Ag3AlGa2S6 [P31c] ([11-20] axis strained uniaxially by +2.4%) was studied in HSE, where its theoretical band gap Eg equals 2.02 eV. Within rVV10, C10H10Cl2CdN6O2 [P-1] is found to have a theoretical band gap Eg of 2.42 eV. NaBiSTe [R3m] was studied in optPBE-vdW, where its theoretical smallest valence-to-conduction band gap at the same k-point equals 1.422 eV. Within vdW-DF-cx, MgCdCo2O4 [Cmmm] (remark: doubtful: it includes the strain energy of another functional's geometry) is found to have an E_f of -1.27 eV/atom. CsCdIrCl6 [P312] was studied in HSE (remark: doubtful), where its harmonic mean of the directional hole effective masses equals 2.748 m₀. Within AM05, VB3 [R-3m] (remark: doubtful: it includes the strain energy of another functional's geometry) is found to have an E_f of -0.55 eV/atom. Within HSE, MnPd2Co [I4/mmm] is found to have a density of electronic states g(E) within roughly 0.2 eV on either side of the Fermi level of 0.374 states/eV per atom, a spin polarisation of the electronic states near the Fermi level of -43.42 % and a largest atomic spin magnetic moment of 4.239 μB. In2Al3AsSb4 [R3m] was studied in PET-MAD-S 1.6 (machine-learned potential), where its single-crystal elastic constant C44 equals 21.40 GPa, its Hill-averaged Poisson ratio equals 0.287, its Vickers hardness predicted by an empirical model equals 3.700 GPa, its longitudinal wave speed cL in a polycrystal equals 4.145 km s⁻¹, its polycrystalline shear wave velocity equals 2.263 km s⁻¹ and its θD from elastic constants equals 241.1 K. Within PBEsol+DMFT, Mn3Co4 [I4/mmm] is found to have a largest local d moment surviving at long times in the paramagnet of 3.123 μB and a max. instantaneous d moment of 3.381 μB. Within PBE0, Rb2GeBr4 [I4/mmm] is found to have a V/N of 37.5 Å³ per atom. anti-Ruddlesden–Popper Ca4As2O [I4/mmm] was studied in GGA-PBEsol, where its average electron effective mass equals 0.26 m₀. Au2TeBr6 [R-3] was studied in r2SCAN+D3(BJ), where its VRH shear modulus G equals 4.91 GPa, its E_VRH equals 13.59 GPa, its single-crystal elastic constant C11 equals 30.83 GPa, its single-crystal elastic constant C12 equals 25.20 GPa and its single-crystal elastic constant C13 equals 11.08 GPa.